Calculations on the Cd_Si defect in zircon-type HfSiO4 with DD-RSH-CAM (remark: this charge state isn't settled) yield a distance from the Cd atom to its nearest neighbour, O (charge +4) of 2.18 Å, a displacement of the Cd atom from the lattice site (charge +4) of 1.45 Å, a distance from the Cd atom to its nearest neighbour, O (charge +3) of 2.00 Å, a displacement of the Cd atom from the lattice site (charge +3) of 1.76 Å, a distance from the Cd atom to its nearest neighbour, O (charge +1) of 1.96 Å and a displacement of the Cd atom from the lattice site (charge +1) of 1.38 Å.